Calculated properties

[DFT (r2SCAN)] orthorhombic Th₂Al₂C₃ (space group Pnnm, #58), (100) facet: work function = 3.4 eV
[DFT (r2SCAN)] MnP-type PdSi, (011) facet: work function = 4.8 eV
[DFT (r2SCAN)] orthorhombic Na₂TeO₄ (space group Pbcn, #60): energy of formation = -1.6 eV per atom [experimental value: Na2TeO4 (phase not stated): formation enthalpy = -1270.7 kJ/mol (298 K)]
[r2SCANh] thiospinel CoRh₂S₄: theoretical least direct gap = 1.41 eV, theoretical band gap with spin-orbit coupling = 1.30 eV, density = 5.43 g/cm³, energy above competing phases = -21 meV/atom
[RPBE] orthorhombic Fe₅Co (space group Cmmm, #65), (010) facet (remark: on the Fe side of (010), next to Fe): barrier to splitting gaseous N2 in RPBE = 0.89 eV, barrier to splitting adsorbed N2 in RPBE = 1.26 eV, transition-state energy for splitting N2 in RPBE = 0.89 eV, energy of N2's fragments side by side in RPBE = -0.26 eV
[HSEsol] monoclinic AgHg₂InSe₄ (space group Cm, #8): energy of formation = -0.4 eV per atom
[RPA on RPBE's orbitals, for r2SCAN+rVV10's lowest face] ZrCoBi (space group F-43m): surface energy by the RPA = 1.71 J/m²
[DFT-PBEsol] L11 AgSbTe₂, (011̄5) facet: work function = 4.3 eV
[HSE06, as a correction to r2SCAN+rVV10] orthorhombic ZrSnO₄ (space group Cmmm, #65), (100) facet: ionisation energy by HSE06 = 8.55 eV, electron affinity by HSE06 at the most stable face = 4.62 eV
[r2SCAN, from the Fermi surface] tetragonal La₃MgAl₂ (space group P4/mmm, #123): mean plasma frequency = 2.71 eV
[DFT (r2SCAN)] pyrite-type GeN₂, (100) facet: ionization potential = 5.2 eV
[DFT (r2SCAN)] orthorhombic MnFe₁₄Rh (space group Cmmm, #65): bulk modulus = 173 GPa
[DFT (r2SCAN)] Tl2Cu2SnS4 (space group Ibam): density = 6.28 g/cm³, energy above competing phases = 35 meV/atom, cohesive energy = 3.42 eV/atom
[DFT (r2SCAN)] orthorhombic ZrReFe (space group Amm2, #38): shear modulus = 78 GPa, Young's modulus = 206 GPa
[DFT (r2SCAN)] rhombohedral Zn₂In₂O₅ (space group R3m, #160), (011̄8) facet (remark: may be polar): surface energy = 1.0 J/m²
[DFT (r2SCAN)] monoclinic Ca₈Ta₁₁SbO₃₈ (space group P2, #3), (011) facet: surface energy = 1.1 J/m²
[the study of adsorption in HSE06+D4 (starting from r2SCAN's structures)] tetragonal ZrNi₂Si₂ (space group I4/mmm, #139), (103) facet: adsorption energy of H by HSE06+D4 = -0.49 eV, adsorption energy of CH3 by HSE06+D4 = -0.02 eV, adsorption energy of H less that of CH3 by HSE06+D4 = -0.47 eV
[DFT (r2SCAN)] Ba24Pt3Ti20SnO72 (space group P3m1): net moment = 0.0 μB per atom
[DFT-PBEsol] rhombohedral Ti₃WC₄ (space group R3̄m, #166): shear modulus = 214 GPa, Young's modulus = 519 GPa
[RPBE] hexagonal Zr₃Cu₄Ge₂ (space group P6̄2m, #189) (remark: −1.60 eV on another face): adsorption energy of N by RPBE = -2.13 eV
[DFT (r2SCAN)] orthorhombic SrGa₂O₄ (space group Ama2, #40), (211) facet: surface energy = 1.2 J/m²
[DFT (r2SCAN)] YB3O6 (space group C2), (10-1) surface: surface energy = 1.0 J/m²
[DFT (LDA)] trigonal Bi₂Ga₂Te₅ (space group P3̄m1, #164), (0001) facet: surface energy = 0.1 J/m²
[r2SCAN+rVV10] triclinic Bi₈MoSb₃S₁₆Br₄ (space group P1̄, #2): density = 6.35 g/cm³, energy above competing phases = 60 meV/atom, cohesive energy = 3.30 eV/atom
[DFT (r2SCAN)] hexagonal YHf₂N₃ (space group P6₃mc, #186): density = 10.85 g/cm³, energy above competing phases = 24 meV/atom, cohesive energy = 7.14 eV/atom, states at Fermi level = 0.13 per eV per atom
[r2SCAN+rVV10] cubic Ga₄Bi₃As (space group P4̄3m, #215), (331) facet: surface energy = 0.6 J/m²
[DFT (r2SCAN)] κ-Na₂Si₂O₅: bulk modulus = 42 GPa
[DFT (r2SCAN)] orthorhombic ScPtZn₂ (space group Pmmn, #59), (001) facet: surface energy = 1.4 J/m²
[DFT (r2SCAN)] tetragonal Mg₂Ag₅Al (space group P4/mmm, #123), neutral Mg-site vacancy, at the Mg-rich extreme: defect formation energy = 0.8 eV
[DFT (r2SCAN)] CoTi4S8 (space group C2/m), (20-1) surface: surface energy = 0.4 J/m²
[DFT (r2SCAN)] Ni3Cu (space group Pm-3m): largest atomic moment = 0.62 μB, magnetisation = 0.47 T, size of the spin polarisation at Fermi level = 62 %, lead of parallel spins over the best other order = 52 meV per magnetic atom
[DFT (r2SCAN)] Hf2SnN MAX phase (space group P63/mmc), neutral N vacancy: change of the net moment by a vacancy = 0.00 μB